monoclinic HfZrCoAs in P21/m was studied in DFT-r2SCAN, where its resistivity times mean free path along worst axis equals 28.7 ×10⁻¹⁶ Ω m².

Within DFT-r2SCAN, CsTl3F6 in P21/c is found to have a field gradient Vzz (Cs) of -11.9 ×10²¹ V/m², a field gradient's asymmetry (Cs) of 0.39, a quadrupole coupling size (Cs) of 0.983 MHz and a highest NQR line (Cs) of 0.207 MHz.

Within r2SCAN+rVV10, GdTeCl in P4/nmm is found to have an electron mass (in the ab plane) of 0.37 m_e and an electron mass (along c) of 0.93 m_e.

Ca2AlVO6 in P21/c was studied in DFT-r2SCAN, where its mean Bader charge (Ca) equals 1.61 e, its mean Bader charge (Al) equals 2.60 e, its mean Bader charge (V) equals 2.39 e and its mean Bader charge (O) equals -1.37 e.

tetragonal CuO in I4/m was studied in DFT-r2SCAN, where its distance to the next valence band of its spin equals 0.15 eV.

monoclinic Ti7As4 in C2/m was studied in DFT-r2SCAN, where its mean Bader basin volume (Ti) equals 12.1 Å³ and its mean Bader basin volume (As) equals 23.3 Å³.

Within DFT-r2SCAN, Zn2P2O7 in C2 is found to have a computed band gap of 4.6 eV.

Within DFT-r2SCAN, BaIrZn2Ge in P4/mmm is found to have a states at the Fermi level per eV per atom of its element (Ba 5d) of 1.24, a states at the Fermi level per eV per atom of its element (Ir 5d) of 0.63, a states at the Fermi level per eV per atom of its element (Zn 3d) of 0.007, a states at the Fermi level per eV per atom of its element (Ge 4s) of 0.013 and a states at the Fermi level per eV per atom of its element (Ge 4p) of 0.47.